r²SCAN+rVV10 predicts that a random substitutional alloy of Bi$_{2}$S$_{1.125}$Se$_{1.875}$ [P1] (remark: The cell didn't keep the structure that is given, since its atoms moved up to 1.1 Å from their sites, so its values are those of a distorted form; The semilocal gap was 0.17 eV narrower at other k-points than at the end members' valleys, so the gap is too wide by about that) has a mean Bi–S bond distance in the given structure of 2.86 Å, a mean Bi–Se bond distance in the given structure of 2.94 Å, a mean length of the sulfur–sulfur bonds in this structure of 3.80 Å, a mean S–Se bond distance in the given structure of 3.72 Å and a mean length of the selenium–selenium bonds in this structure of 3.73 Å.
r²SCAN predicts that a random substitutional alloy of Gd$_{1.25}$Bi$_{0.75}$Sn$_{2}$O$_{7}$ [Fd$\bar{3}$m] (remark: The cell didn't keep the structure that is given, since the atoms of one kind of site moved 0.17 Å together, so its values are those of a distorted form) has a mean Gd–O bond distance in the given structure of 2.47 Å and a mean Bi–O bond distance in the given structure of 2.54 Å.